First-principles data

1. Sc5Bi in Cmmm, (100) surface, 8.9 Å film: DFT-PBEsol electronic DOS in a window of about ±0.2 eV centered on the Fermi energy 1.841 states/eV per atom
2. Sc₂NO in R3̄m, No. 166, neutral Va_{O} center, 28-site supercell, all Δμ = 0 relative to the elemental phases: AM05 (remark: doubtful: it includes the strain energy of another functional's geometry) defect formation enthalpy ΔHf 6.33 eV
3. (101̄0)-oriented Fe₅Sn surface in P3̄m1, No. 164, 7.1 Å thin film: DFT-r2SCAN E_vac − EF 4.04 eV
4. (100)-oriented MgZn₄Se₅ surface in I4̄, No. 82, 9.0 Å thin film: DFT-HSE06 electron affinity χ 4.08 eV
5. TiCoAgAl in P4mm, neutral Co vacancy, 32-atom cell, from the pure elements: DFT-PBEsol (remark: doubtful: the cells may be in different spin or electronic states, so their differences needn't come from the stated change) defect formation enthalpy ΔHf 1.47 eV
6. Nb₂Mn₃Rh in P6₃/mmc, No. 194, neutral Va_{Mn} center, simulation box of 36 atoms: DFT-r2SCAN maximum displacement of a host atom from its unrelaxed position 0.095 Å
7. MgScCo₄B₄ in P4/mmm, No. 123: TASK electronic DOS in a window of about ±0.4 eV centered on the Fermi energy 0.367 states/eV per atom
8. CoPtB₂ in C2/m, No. 12: PET-OMat-S (machine-learned potential) GH 44.44 GPa, modulus of elasticity (Hill average) 126.1 GPa, highest Gamma-point phonon wavenumber of the calculated cell 755.6 cm^-1, Poisson's ratio from the Hill-averaged bulk and shear moduli 0.419, vL (polycrystal) 5.118 km/s, vt (polycrystal) 1.915 km/s